Simulation summary

[GGA-PBEsol] ordered Ba0.375Sr0.625Ge2 (No. 6) (remark: doubtful: the result may have an error that comes from the set-up or the analysis): average distance from the Ge site to the atoms in its nearest-neighbour shell = 2.961 Å
[GGA-PBEsol] Si3Ge (C2/m): average distance from the Ge site to the atoms in its nearest-neighbour shell = 2.380 Å